With LDA (VWN), we obtain for Ti₂SnS₆ (P3̄1m) (remark: doubtful: it includes the strain energy of another functional's geometry) a formation energy referenced to the P3̄m1 phases of SnS₂ and TiS₂ of 85.53 meV atom⁻¹.